Simulation summary

## Pt_5/ML-WS$_{2}$ (ML = monolayer), most favorable adsorption geometry found, cluster unreacted with the surface
r2SCAN+rVV10 results
remark: this method missed its lab check
energy per atom to break the cluster up completely into isolated adatoms on the surface: 1.19 eV
detachment energy of one atom to an isolated adatom: 1.35 eV
energy per metal atom referenced to the bulk phase of the metal: 2.13 eV
per-atom atomisation energy of the adsorbed cluster into gas-phase atoms, leaving the clean slab: 3.98 eV
energy to split into supported clusters of 3 and 2 atoms: 3.03 eV

## amorphous InGaZnO_x (In/Ga/Zn molar ratio 2/2/1), O atom (bonded to 2 In, 1 Ga and 1 Zn; 3.62 Å from the defect) at interstitial H (charge -1; as a hydroxyl; nearest metals Zn at 2.3 Å, Ga at 2.4 Å, Ga at 2.4 Å, In at 2.8 Å and In at 2.9 Å)
r2SCAN results
remark: such values missed their lab check; a learned potential made the glass; it may ionize in a larger cell; metals trap two of the electrons, and in HSE06 such forms are almost never as stable as charge +1
oxygen-17 quadrupolar coupling C_Q: 3.23 MHz
asymmetry parameter of the nuclear quadrupole interaction: 0.68

## H2 adsorbed on Mo(110) precovered with 10.7 H per nm², 1.12 nm² cell
optB88-vdW//rev-vdW-DF2 results
remark: the same calculation in rev-vdW-DF2 missed its lab check on clean surfaces; it may split as it lands
energy of adsorption (negative = exothermic): -0.11 eV
adsorption energy relative to that on the clean surface (positive = destabilized): 0.24 eV

## gas-phase reaction SiCl3(OSiH3) → SiCl2(OSiH3) + Cl
ωB97M-V//PBE0-D3(BJ) results
bond dissociation enthalpy at 298 K: 476.7 kJ mol⁻¹
Gibbs free energy of reaction at 298 K and 1 bar: 432 kJ mol⁻¹
Gibbs free energy of reaction at 500 K and 1 bar: 402 kJ mol⁻¹
Gibbs free energy of reaction at 700 K and 1 bar: 372 kJ mol⁻¹

## In-Al-O in the amorphous phase, cation composition In:Al = 2:1
HSE06 results
remark: a learned potential made the glass; not checked against measurements
share of the highest filled state on In: 4 %
share of the highest filled state on Al: 1 %
share of the highest filled state on O: 95 %

## Cl + Nb system (two neutral atoms in free space), lowest-lying state found, central collision (b = 0), energy in the centre-of-mass frame
scalar-relativistic PBE0 results
remark: not checked against measurements
r$_{min}$ at 1 eV: 1.720 Å
r$_{min}$ at 3 eV: 1.657 Å
r$_{min}$ at 10 eV: 1.511 Å
r$_{min}$ at 30 eV: 1.306 Å
r$_{min}$ at 100 eV: 1.038 Å
r$_{min}$ at 300 eV: 0.794 Å

## Cu (Fm-3m, #225), freestanding 3.92 nm (111) film, 19 ML thick
r2SCAN results
remark: not checked against measurements
E − E$_{bulk}$ per atom at 0 K: 0.056 eV/atom
surface excess energy based on nominal area at 0 K: 1.53 J/m²

## RuAl (110) surface, bare before adsorption, with 12.0 × 10¹⁴ Cl atoms/cm² adsorbed, removal of one surface atom as AlCl3(g), simulation cell with a 1.00 nm² cross-section parallel to the surface
r2SCAN+rVV10 results
remark: not checked against measurements; a rebuilt layer, which a real surface needn't reach; an upper bound; r2SCAN+rVV10's magnetism here may be an artefact
ΔE$_{removal}$ at the most favorable site found, with any ligands drawn from the surface: 1.09 eV

## OH-terminated amorphous SiO$_{2}$ (4.1 OH nm⁻²), reaction O-H* + Hf(NEtMe)4 → O-Hf(NEtMe)3* + HNEtMe (Hf(NEtMe)4 = tetrakis(ethylmethylamido)hafnium) at a full inhibitor layer of bis(dimethylamino)dimethylsilane (bound by SiMe2(NMe2)2 + H* → SiC4H12N* + C2H7N; 2.1 per nm²), 10 Pa gas pressure, 1.45 nm² cell
transition-state theory on ωB97M-V//r2SCAN+rVV10 results
remark: not checked against measurements; from a constrained structure, not a true saddle; one patch of a glass that a learned potential made; the slab has a lower form; with estimated vibrations
log10 of the net turnover frequency in s⁻¹ at 150 °C, neglecting competing reactions: -6.4
log10 of the net turnover frequency in s⁻¹ at 250 °C, neglecting competing reactions: -6.7
log10 of the net turnover frequency in s⁻¹ at 350 °C, neglecting competing reactions: -6.9

## electron-induced heterolysis RhCl2(OH) → RhCl2⁺ + OH⁻ in the gas phase
ωB97M-V//ωB97X-D3(BJ) results
remark: not checked against measurements; a ground state's spin is unsure
0 K thermochemical threshold energy: 10.73 eV

## the aqueous cleavage of the In-N bond of In(OH)2(H2O)-NHIn(OH)2(H2O) (a cluster model of InN) by HF2⁻, 3 further explicit waters, etchant at 1 mol/L, a path on which the metal first binds the new group
ωB97M-V/SMD//B3LYP-D4 results
remark: this method missed its lab check; includes the metal's uptake of water; the metal may hold too few waters; forms with a further bridge, which can be much lower, were left out
electronic energy of the reactant complex relative to the isolated reactants: -121.2 kJ mol⁻¹
E$_{el}$(TS1, In-F formation) − E$_{el}$(separated reactants): -96.0 kJ mol⁻¹
electronic energy of the 1st intermediate (target bond intact, non-water ligand added to the metal) minus the sum of the electronic energies of the isolated reactants: -148.5 kJ mol⁻¹
ΔE$_{el}$(TS2, In–F formation) vs. separated reactants: -102.2 kJ mol⁻¹
electronic energy, with respect to the isolated reactants, of the second intermediate with the bond unbroken and a new group other than H2O bound to the metal centre: -157.1 kJ mol⁻¹
electronic energy ΔE of the third TS (rupture of the In–N bond) measured from the isolated reactants: -79.4 kJ mol⁻¹

## NiLaSi (I4$_{1}$md, #109), crystal structure from r2SCAN
r2SCAN + SOC + Boltzmann transport with a constant relaxation time results
remark: the same calculation in r2SCAN missed its lab check on Hall coefficients for a constant mean free path; a component's sign depends on the scattering that is assumed
295 K ordinary Hall coeff. (low field, B along a, − for electrons, + for holes): 5.14 ×10⁻¹⁰ m³/C
normal Hall coefficient at 295 K in a weak magnetic field parallel to c (negative for n-type conduction): -0.186 ×10⁻¹⁰ m³/C
direction-averaged ordinary low-field Hall coefficient R$_{H}$ at 295 K (negative for electrons): 3.37 ×10⁻¹⁰ m³/C

## chlorine substituting for oxygen in amorphous indium gallium zinc oxide (In:Ga:Zn = 2:1:2), O site originally coordinated by Ga (1.80 Å), Zn (1.96 Å) and In (2.10 Å), E$_{F}$ at the CBM, referenced to ½Cl$_{2}$ and ½O$_{2}$
HISS results
remark: a learned potential made the glass; not checked against measurements; one site in one model
ΔE$_{f}$ (charge +1): 2.53 eV
ΔE$_{f}$ (charge -1): 5.84 eV

## ordered Hf$_{0.5}$Zr$_{0.5}$O$_{2}$ (Pc, #7), H–Al defect pair (H$_{i}$–Al$_{Zr}$), atomically ordered alloy, global-minimum geometry for each charge state q
HSE06 results
remark: not checked against measurements
V$_{rel}$ (q = 0): -0.9 Å3
biaxial strain coefficient of the formation energy, (001) plane, tensile strain positive, charge state q = 0: 34 meV/%
formation energy change per unit tensile strain under [100] uniaxial stress, defect charge 0: -58 meV/%

## BCl3 adsorbed on bare Ti(0001), coverage 0.84 per nm², intact
r2SCAN+rVV10 results
remark: the slab's magnetism is unchecked; the slab's magnetism is probably much exaggerated; at best metastable, as a reacted form is lower in r2SCAN+rVV10
shortest interfacial Cl-Ti bond, adsorbate Cl to substrate Ti: 2.50 Å
shortest interfacial B-Ti bond, adsorbate B to substrate Ti: 2.49 Å
maximum change in B–Cl bond length upon adsorption: 0.144 Å

## an isolated pair of neutral Br and Tc atoms, lowest electronic state found, head-on collision, by centre-of-mass energy
scalar-relativistic LDA results
remark: not checked against measurements
r$_{min}$ at 1000 eV: 0.634 Å
r$_{min}$ at 3000 eV: 0.458 Å

## an isolated pair of neutral Rh atoms, lowest electronic state found, classical scattering by the repulsive part of the potential, by centre-of-mass energy
scalar-relativistic LDA results
remark: not checked against measurements
transport cross-section σ$_{tr}$ at E = 100 eV: 4.51 Å²
transport cross-section σ$_{tr}$ at E = 300 eV: 3.02 Å²
transport cross-section σ$_{tr}$ at E = 1000 eV: 1.80 Å²
transport cross-section σ$_{tr}$ at E = 3000 eV: 0.990 Å²

## GaSb (F-43m), coherent twin boundary on (111), a rotation twin, under 3% compressive strain along the plane's normal, counting the work against that constant stress
r2SCAN results
remark: not checked against measurements
planar fault energy: 30.3 mJ/m²

## amorphous HfO2 with 6.7 OH per nm², carrying the product of MoF6 → MoF5* + F* (with one of the surface's O pulled off it and onto the Mo in the product's settled form), reaction MoOF5* + H2 → MoHOF4* + HF, 1.19 nm² cell, gas at 10 Pa
transition-state theory on rev-vdW-DF2//r2SCAN+rVV10 results
remark: not checked against measurements; a higher saddle may lie on the way; an unconfirmed saddle; one patch of a glass that a learned potential made; the precursor's own reaction is doubtful; with estimated vibrations
k$_{B}$ T² d ln k/dT for the reaction from the adsorbed state at 250 °C: 1.41 eV
log10 of the rate constant from the adsorbed state in s⁻¹ at 250 °C: -1.6
base-10 logarithm of the reverse rate coefficient in s⁻¹ at 250 °C: 10.2
lg of the reactive collision probability at the surface at 250 °C: -15.0

## an isolated pair of neutral Sb and Re atoms, lowest electronic state found, head-on collision, by centre-of-mass energy
scalar-relativistic LDA results
remark: not checked against measurements; lacks spin-orbit coupling, which matters here
r$_{min}$ at 1 eV: 1.907 Å
r$_{min}$ at 3 eV: 1.849 Å
r$_{min}$ at 10 eV: 1.716 Å
r$_{min}$ at 30 eV: 1.520 Å
r$_{min}$ at 100 eV: 1.244 Å

## Ne + Lu system (two neutral atoms in free space), lowest-lying state found, central collision (b = 0), energy in the centre-of-mass frame
scalar-relativistic CCSD(T) results
remark: not checked against measurements
r$_{min}$ at 1 eV: 2.071 Å
r$_{min}$ at 3 eV: 1.760 Å
r$_{min}$ at 10 eV: 1.476 Å
r$_{min}$ at 30 eV: 1.220 Å
r$_{min}$ at 300 eV: 0.710 Å
r$_{min}$ at 1000 eV: 0.505 Å

## Li and Ti co-doped wurtzite AlN (2.08% and 4.17% of cation sites, respectively), 0 GPa, Al$_{45}$Ti$_{2}$LiN$_{48}$ quasirandom supercell, single configuration
r2SCAN results
static relative permittivity ε$_{r}$ normal to c at constant strain: 8.19
static dielectric constant along c at fixed strain: 9.92

## amorphous In-Ga-Zn oxide (In:Ga:Zn = 1:3:2), O atom (bonded to 1 In, 1 Ga and 2 Zn; 2.94 Å from the defect) at interstitial H (charge -1; as H on metal; nearest metals Zn at 1.6 Å, Ga at 2.2 Å, Zn at 2.7 Å, Ga at 2.9 Å and In at 3.0 Å)
r2SCAN results
remark: such values missed their lab check; a learned potential made the glass; usually not the lowest form at this charge
oxygen-17 quadrupolar coupling C_Q: 2.78 MHz
asymmetry parameter of the nuclear quadrupole interaction: 0.09

## post-reaction complex of the ligand exchange MoO$_{2}$F$_{2}$ + AlH$_{3}$ → MoH(O)$_{2}$F + AlH$_{2}$F in the gas phase, 2S+1 = 1
ωB97X-D3(BJ) results
S − S(separated reactants) at 298 K and 1 bar: -142.2 J/(mol K)
length of the additional Mo-Al bond between the two reactants: 2.80 Å
Mayer bond order of the additional Mo–Al bond between the two reactants: 0.22
length of the additional Mo-H bond between the two reactants: 1.75 Å
Mayer bond order of the additional Mo–H bond between the two reactants: 0.73
length of the additional O-Al bond between the two reactants: 1.76 Å